Calculated properties

According to r²SCAN, ordered Sr$_{0.8}$Ca$_{0.2}$Mg in P4/mmm, tetragonal has a C$_{abs}$/V of a small sphere in water (400–700 nm) of 35 μm²/μm³ and a C$_{abs}$/V of a small sphere in water (700–1350 nm) of 9.7 μm²/μm³.
At the r²SCAN level, Sn$_2$InMg in P4/mmm, tetragonal shows an elastic constant C$_{11}$ of 60.9 GPa, an elastic constant C$_{12}$ of 36.9 GPa, an elastic constant C$_{13}$ of 41.9 GPa, an elastic constant C$_{33}$ of 49.4 GPa, an elastic constant C$_{44}$ of 12.9 GPa and an elastic constant C$_{66}$ of 5.3 GPa.
According to r2SCAN+rVV10, Ba$_4$SbAsO in Cmcm, orthorhombic has an elastic constant C$_{44}$ of 15.4 GPa, an elastic constant C$_{55}$ of 30.4 GPa and an elastic constant C$_{66}$ of 19.7 GPa.
According to r²SCAN, AgNi$_4$Ta in F-43m, cubic has an unscreened free-electron (Drude) plasma energy of 2.96 eV, a lowest plasmon energy ħω_pl of 8.78 eV, a plasmonic quality factor −ε$_1$/ε$_2$ at 633 nm of 0.36, an α$_s$ (opaque sample) of 36 %, a visible light transmission (VLT) through a 10 nm film of 23 % and a mean imaginary part of the interband dielectric function from 800 to 2500 nm of 65.
According to r2SCAN+rVV10, InHg$_2$AgTe$_4$ in I-42m, tetragonal has a calculated VBM–CBM gap of 0.05 eV.
At the r2SCAN+U level, W$_2$CrLi$_4$SbO$_{12}$ in P1, triclinic shows an electric field gradient (EFG) V$_{zz}$ at chromium nuclei of 1.64 ×10²¹ V/m², a quadrupole asymmetry parameter for chromium of 0.24, an abs(C$_Q$) for Cr of 5.93 MHz, a highest Cr NQR frequency of 2.99 MHz, an electric field gradient (EFG) V$_{zz}$ at antimony nuclei of -3.12 ×10²¹ V/m² and a quadrupole asymmetry parameter for antimony of 0.37.
At the r²SCAN level, SnInPtCa in Amm2, orthorhombic shows a hyperbolic window width of 0.00 eV and a mean imaginary part of the interband dielectric function from 800 to 2500 nm of 28.
According to r2SCAN shifted to the HSE06 gap, MgHfF6 in Fm-3m has a long-wavelength index of refraction of 1.40, an electronic part of the relative permittivity (ε$_{el}$) of 1.95, a real part of the complex refractive index at 589 nm of 1.40, an Abbe coefficient of 92, a direct absorption onset at α = 1 μm⁻¹ of 9.90 eV and a calculated excess of the optical onset over the energy gap of 0.16 eV.
According to r2SCAN+rVV10, Pu$_2$CaI$_6$ in C2/m, monoclinic has a Pu 6d PDOS per atom integrated over occupied states of 1.8, a Pu 5f PDOS per atom integrated over occupied states of 5.8, a centroid of the occupied Pu 5f PDOS (E$_F$ = 0) of -0.77 eV, an I 5p PDOS per atom integrated over occupied states of 5.3 and a centroid of the occupied I 5p PDOS (E$_F$ = 0) of -4.59 eV.
According to r²SCAN, Pr3InO (praseodymium indium oxide) in Pm-3m, #221 has a partial DOS of Pr 5d states at E$_F$ per eV and Pr atom of 0.70, a partial DOS of In 5s states at E$_F$ per eV and In atom of 0.001, a partial DOS of In 5p states at E$_F$ per eV and In atom of 0.040 and a partial DOS of O 2p states at E$_F$ per eV and O atom of 0.044.
At the r²SCAN level, NaAg2IrCl8 in P2/m shows a ⟨μ$_{spin}$(Ag)⟩ including induced moments of 0.59 μB and a ⟨μ$_{spin}$(Ir)⟩ including induced moments of 0.67 μB.
At the r²SCAN level, Ni$_3$Zr$_2$Sc in P4/mmm, tetragonal shows a Sc 3d PDOS per atom integrated over occupied states of 1.9, a centroid of the occupied Sc 3d PDOS (E$_F$ = 0) of -2.18 eV, a Zr 4d PDOS per atom integrated over occupied states of 3.2, a centroid of the occupied Zr 4d PDOS (E$_F$ = 0) of -2.60 eV, a Ni 3d PDOS per atom integrated over occupied states of 8.8 and a centroid of the occupied Ni 3d PDOS (E$_F$ = 0) of -2.25 eV.